DFT results

* amorphous InZnO_x (In/Zn = 1/2), O atom (bonded to 3 In and 1 Zn at 1.99 to 2.27 Å), quenched structure 2, no defects: LAK on r2SCAN geometries (remark: such values missed their lab check; a learned potential made the glass; the sign means little, as η is near 1) quadrupole coupling C_Q of ¹⁷O -1.51 MHz
* amorphous indium gallium zinc oxide with an atomic ratio of In:Ga:Zn = 1:4:1, O atom (bonded to 1 In and 2 Ga; 3.84 Å from the defect) at an O vacancy holding one H (charge +1; as H on metal; the missing O was bonded to 3 Ga; nearest metals Ga at 1.8 Å, Ga at 2.0 Å, Ga at 2.1 Å, Ga at 2.8 Å and Ga at 3.4 Å): r2SCAN (remark: such values missed their lab check; a learned potential made the glass) quadrupole coupling C_Q of ¹⁷O 4.03 MHz, field-gradient asymmetry η 0.65
* amorphous Ga-Zn oxide (Ga:Zn = 1:1), O atom (bonded to 1 Ga and 3 Zn; 3.98 Å from the defect) at interstitial H (charge -1; as a hydroxyl; nearest metals Ga at 2.4 Å, Ga at 2.5 Å, Zn at 2.5 Å, Ga at 2.7 Å and Ga at 2.9 Å): HSE06 on r2SCAN geometries (remark: such values missed their lab check; a learned potential made the glass; metals trap two of the electrons, and in HSE06 such forms are almost never as stable as charge +1; includes a lasting rearrangement of the glass) quadrupole coupling C_Q of ¹⁷O 2.24 MHz
* amorphous indium gallium zinc oxide with an atomic ratio of In:Ga:Zn = 10:1:1, O atom (bonded to 2 In and 2 Zn; 2.31 Å from the defect) at an O vacancy (charge +2; the missing O was bonded to 3 In and 1 Zn; nearest metals Zn at 2.3 Å, In at 2.3 Å, In at 2.4 Å, In at 2.7 Å and Zn at 3.1 Å): r2SCAN (remark: such values missed their lab check; a learned potential made the glass) quadrupole coupling C_Q of ¹⁷O 1.11 MHz, field-gradient asymmetry η 0.52